Simulation summary

MgZnGa2Al2O8 (space group Imm2, No. 44), neutral Ga antisite on the Al site (GaAl), 28-atom host supercell, chemical potentials taken from the elemental phases / LAK (remark: doubtful: it includes the strain energy of another functional's geometry) / defect formation energy 3.0 eV
Ti2Co2Cu2GaAl (space group P-4m2), neutral Ga-on-Cu antisite, 32-atom cell, from the pure elements / r2SCAN+SOC (remark: doubtful: it includes the strain energy of another functional's geometry) / defect formation energy 0.0 eV
Zr-Ti-Al compound Zr2TiAl3 (space group P6_3/mmc, No. 194), neutral Ti monovacancy (VTi), 36-atom host supercell, chemical potentials taken from the elemental phases / hybrid DFT (HSE06) (remark: doubtful: it includes the strain energy of another functional's geometry) / defect formation energy 1.2 eV
calcium zinc silicide (CaZnSi) (space group P6_3/mmc, No. 194), neutral Si monovacancy (VSi), 54-atom host supercell, chemical potentials taken from the elemental phases / DFT (r2SCAN) / defect formation energy 2.5 eV